Computed values

[DFT-r2SCAN] TaNb2TiC4 in P4/mmm, No. 123, neutral carbon vacancy (next to 2 Nb, 2 Ta and 2 Ti), 32-atom supercell: near-Fermi-level density of states (DOS, window half-width ≈ 0.4 eV) = 0.322 states/eV per atom
[DFT (LDA)] enargite-type Cu3SbS4, ruthenium incorporated on the antimony sublattice, 1/4 substitution: near-Fermi-level density of states (DOS, window half-width ≈ 0.4 eV) = 0.309 states/eV per atom